First-principles data

compound	space group	case	functional	remark	result
Ba2ZrTiO6	P4/mmm	strained +4.5% in shear between [001] and [110]	GGA-PBE	-	mean distance to the nearest neighbour 2.196 Å; shortest distance from O to its first shell of neighbours 1.998 Å; longest distance from O to its first shell of neighbours 2.126 Å
MgAl2S2Se2	R-3m	-2.4% equibiaxial strain in (0001), other strain components zero	PBE+D3(BJ)	-	mean distance to the nearest neighbour 2.284 Å; shortest distance from Mg to its first shell of neighbours 2.525 Å; longest distance from Mg to its first shell of neighbours 2.525 Å
MnZnTe2	Cm	+1.5% equibiaxial strain in (010), other strain components zero	GGA-PBE	-	mean distance to the nearest neighbour 2.704 Å; shortest distance from Zn to its first shell of neighbours 2.701 Å; longest distance from Zn to its first shell of neighbours 2.713 Å
CuGaTi2O6	R3	uniaxially strained by +1.6% along [1-100], zero transverse strain	GGA-PBE	-	mean distance to the nearest neighbour 1.922 Å; shortest distance from Ga to its first shell of neighbours 1.973 Å; longest distance from Ga to its first shell of neighbours 2.130 Å
TiAg	P4/nmm	keeping the TiCu lattice	GGA-PBEsol	-	mean distance to the nearest neighbour 2.598 Å; mean distance from the Ag site to its 9 nearest neighbours 2.653 Å
WMo5N6	C2/m	strained +3.38% in shear between [100] and [001]	GGA-PBE	-	mean distance to the nearest neighbour 2.149 Å; shortest distance from Mo to its first shell of neighbours 2.138 Å; longest distance from Mo to its first shell of neighbours 2.225 Å
Ti4C3N	R-3m	keeping the Zr4C3N lattice	GGA-PBEsol	-	mean distance to the nearest neighbour 2.289 Å; mean distance from the Ti site to its 6 nearest neighbours 2.323 Å
MgGeN2	P3m1	+1.6% equibiaxial strain in (0001), other strain components zero	GGA-PBEsol	-	mean distance to the nearest neighbour 1.890 Å; shortest distance from Mg to its first shell of neighbours 2.008 Å; longest distance from Mg to its first shell of neighbours 2.167 Å
LaYTe6	-	isolated sheet, isotropic in-plane strain of +0.75%	GGA-PBEsol	-	mean distance to the nearest neighbour 3.138 Å; height between the outermost atoms 9.180 Å; shortest distance from Y to its first shell of neighbours 3.181 Å; longest distance from Y to its first shell of neighbours 3.279 Å
Tl4AsF	R-3m	uniaxially strained by +3% along [11-20], zero transverse strain	GGA-PBEsol	-	mean distance to the nearest neighbour 2.688 Å; shortest distance from Tl to its first shell of neighbours 2.477 Å; longest distance from Tl to its first shell of neighbours 3.183 Å
Fe2CoPd	P4/mmm	keeping the Fe2CoNi lattice	GGA-PBEsol	-	mean distance to the nearest neighbour 2.395 Å; mean distance from the Pd site to its 14 nearest neighbours 2.633 Å
Sn2Si4C5Ge	P3m1	+3% equibiaxial strain in (0001), other strain components zero	GGA-PBE	-	mean distance to the nearest neighbour 2.009 Å; shortest distance from Si to its first shell of neighbours 1.902 Å; longest distance from Si to its first shell of neighbours 2.094 Å
LiLa2RuO6	P21/c	-2.25% equibiaxial strain in (010), other strain components zero	GGA-PBE	-	mean distance to the nearest neighbour 2.050 Å; shortest distance from Ru to its first shell of neighbours 1.948 Å; longest distance from Ru to its first shell of neighbours 1.969 Å
Ti2SiGe	C2/m	+2.4% biaxial strain in the (001) plane, other dimensions held	GGA-PBE	-	mean distance to the nearest neighbour 2.647 Å; shortest distance from Ti to its first shell of neighbours 2.618 Å; longest distance from Ti to its first shell of neighbours 3.170 Å
Ag2PbAsI	P3m1	+1.5% biaxial strain in the (0001) plane, other dimensions held	GGA-PBEsol	-	mean distance to the nearest neighbour 2.729 Å; shortest distance from I to its first shell of neighbours 2.962 Å; longest distance from I to its first shell of neighbours 3.635 Å
LaPt2B	P6222	+4.5% equibiaxial strain in (0001), other strain components zero	GGA-PBE	-	mean distance to the nearest neighbour 2.417 Å; shortest distance from La to its first shell of neighbours 3.169 Å; longest distance from La to its first shell of neighbours 3.409 Å
MoW3S2Se6	-	isolated sheet, isotropic in-plane strain of +2%	GGA-PBEsol	-	mean distance to the nearest neighbour 2.471 Å; height between the outermost atoms 3.348 Å; shortest distance from S to its first shell of neighbours 2.410 Å; longest distance from S to its first shell of neighbours 2.419 Å
BiCuSeO	P4/nmm	-3% equibiaxial strain in (110), other strain components zero	GGA-PBEsol	-	mean distance to the nearest neighbour 2.374 Å; shortest distance from Se to its first shell of neighbours 2.450 Å; longest distance from Se to its first shell of neighbours 2.450 Å
MgZn5O6	Cm	-3.6% equibiaxial strain in (001), other strain components zero	GGA-PBE	-	mean distance to the nearest neighbour 1.949 Å; shortest distance from Zn to its first shell of neighbours 1.954 Å; longest distance from Zn to its first shell of neighbours 1.963 Å
GeSc2SeTe3	Imm2	-3.6% equibiaxial strain in (001), other strain components zero	GGA-PBE	-	mean distance to the nearest neighbour 2.732 Å; shortest distance from Se to its first shell of neighbours 2.549 Å; longest distance from Se to its first shell of neighbours 2.805 Å
Ta2Nb4AsP5	Cm	+2% uniaxial strain along [010], other dimensions held	r²SCAN	-	mean distance to the nearest neighbour 2.555 Å; shortest distance from Ta to its first shell of neighbours 2.546 Å; longest distance from Ta to its first shell of neighbours 2.624 Å
TaMoSe3Te	P3m1	uniaxially strained by -1.5% along [1-100], zero transverse strain	rev-vdW-DF2	-	mean distance to the nearest neighbour 2.597 Å; shortest distance from Se to its first shell of neighbours 2.554 Å; longest distance from Se to its first shell of neighbours 2.580 Å
ZrTiSi2	Pmc21	+2.4% equibiaxial strain in (001), other strain components zero	GGA-PBEsol	-	mean distance to the nearest neighbour 2.575 Å; shortest distance from Si to its first shell of neighbours 2.469 Å; longest distance from Si to its first shell of neighbours 2.884 Å
B2 NiAl	-	uniaxially strained by +3.6% along [001], zero transverse strain	GGA-PBEsol	-	mean distance to the nearest neighbour 2.509 Å; shortest distance from Al to its first shell of neighbours 2.509 Å; longest distance from Al to its first shell of neighbours 2.509 Å
PtTa2S4Se2	-	isolated sheet	GGA-PBEsol	-	mean distance to the nearest neighbour 2.422 Å; height between the outermost atoms 3.825 Å; lattice constant a 3.267 Å; lattice constant b 18.20 Å; mean distance from the Pt site to its 4 nearest neighbours 2.360 Å
tetragonal YOCl	P4/nmm	+3% equibiaxial strain in (001), other strain components zero	GGA-PBEsol	-	mean distance to the nearest neighbour 2.522 Å; shortest distance from Cl to its first shell of neighbours 3.046 Å; longest distance from Cl to its first shell of neighbours 3.979 Å
Fe2GeS4	Fd-3m	+1.6% equibiaxial strain in (001), other strain components zero	GGA-PBEsol	-	mean distance to the nearest neighbour 2.280 Å; shortest distance from S to its first shell of neighbours 2.257 Å; longest distance from S to its first shell of neighbours 2.421 Å
In3Ga2SbN6	P3m1	keeping the In3Ga2AlN6 lattice	GGA-PBE	-	mean distance to the nearest neighbour 2.021 Å; mean distance from the Sb site to its 4 nearest neighbours 2.226 Å
Ta2O5	Pmmn	-	GGA-PBEsol	doubtful	mean distance to the nearest neighbour 1.914 Å; shortest distance from Ta to its first shell of neighbours 1.881 Å
Bi2AsSe3	P3m1	keeping the Bi2SbSe3 lattice	PBE+D3(BJ)	-	mean distance to the nearest neighbour 2.871 Å; mean distance from the As site to its first shell of neighbours 2.825 Å
InGaO3	R3c	keeping the InAlO3 lattice	GGA-PBEsol	-	mean distance to the nearest neighbour 1.935 Å; mean distance from the Ga site to its 6 nearest neighbours 1.962 Å
CrPSe4	-	sheet, +1.2% biaxial strain in its plane	GGA-PBEsol	-	mean distance to the nearest neighbour 2.271 Å; height between the outermost atoms 3.751 Å; shortest distance from Se to its first shell of neighbours 2.198 Å; longest distance from Se to its first shell of neighbours 2.547 Å